DFT results

GW (G0W0@PBEsol) run on CdS (P63mc), neutral S vacancy (site 1 of 2), 32-atom cell finished: theoretical largest gap near E_F = 1.647 eV, theoretical gap between the highest occupied and lowest unoccupied levels = 1.647 eV [observed: undoped CdS (cubic, F-43m): band gap 2.41 eV]
r2SCAN+D3(BJ)-ATM run on Rb4CdZnSn2 (C2/m), Ag substituting for Zn, 1 in 4 (remark: doubtful: it includes the strain energy of another functional's geometry) finished: energy of substitution = 0.48 eV
HSE06 run on (1 0 0) CaZn2Al2 surface (I4/mmm, tetragonal), t_film = 6.1 Å finished: N(E) within ~0.2 eV of E_F = 0.497 states/eV per atom
PET-OMAD-S (machine-learned potential) run on Zr4InC2Se (P-6m2, hexagonal), neutral antisite In on the Se sublattice, 32-site supercell, all Δμ = 0 relative to the elemental phases finished: E_f = 3.60 eV
LDA run on (1 1 0) Zr3GaN surface (Cmcm, orthorhombic), t_film = 12.9 Å (remark: doubtful: it includes the strain energy of another functional's geometry) finished: E_surf = 2.35 J m-2
PBEsol run on SrCuO6I (P312, trigonal) (remark: without LO-TO splitting) finished: highest phonon wavenumber at q = 0 (without LO–TO splitting) = 680 1/cm
mBEEF run on CsRbCd2As2 (P4mm, tetragonal) finished: cell volume per atom = 31.6 Å³ per atom
OFR2 run on Zr3NbBi (C2/m), (100) surface, 10.9 Å film finished: N(E) within ~0.2 eV of E_F = 1.079 states/eV per atom